Computed values

Cd4S3Se in Pm (+4.5% shear strain between [100] and [001]) was studied in GGA-PBEsol, where its effective mass of electrons equals 0.10 m0. Within HSE, AgZnGaS₃ in Cm, monoclinic (+1% biaxial strain in the (001) plane) is found to have an effective mass of electrons of 0.20 m0. MgBeZn₂Se₄ in I4̄2m, tetragonal was studied in rMS-RPBEl, where its effective mass of electrons equals 0.17 m0. Within LDA, ZnO (zinc oxide) in P3m1, trigonal (+2.4% uniaxial strain along [11-20], other dimensions held) is found to have an effective mass of electrons of 0.14 m0. Experiment gives unstrained ZnO (P63mc) an electron mass of 0.27 m_e (mean value). Within rev-vdW-DF2, Lu₂ScAlO₆ in C2/m, monoclinic is found to have an effective mass of electrons of 0.57 m0. Within GGA-PBEsol, AgGaS₂ (silver gallium sulfide) in P3m1, trigonal (+1.5% uniaxial strain along [11-20]) (remark: doubtful: the cells may differ in a second way, such as a distortion that only some of them made, so their differences needn't come from the stated change) is found to have an effective mass of electrons of 0.30 m0. Within GAM, C₈H₇BrO₂ in P1̄, triclinic (at 2 GPa) is found to have an effective mass of electrons of 5.86 m0. Within r²SCAN, ZnInGaSe₃Te in P1, triclinic (P1 order with 67% unlike pairs) is found to have an effective mass of electrons of 0.16 m0. C₂H₆Hg in P2₁/c, monoclinic (at 1 GPa) was studied in rVV10, where its effective mass of electrons equals 0.87 m0. MgBe₃S₃Se in Pmm2, orthorhombic was studied in r²SCAN (remark: doubtful), where its effective mass of electrons equals 0.41 m0. Within OFR2, GeTiO₃ in P4mm, tetragonal (at 8 GPa) (remark: doubtful) is found to have an effective mass of electrons of 1.00 m0. Within GGA-PBEsol, In3GaTa4O16 in C2 (on the lattice of In3GaV4O16) (remark: doubtful) is found to have an effective mass of electrons of 1.01 m0.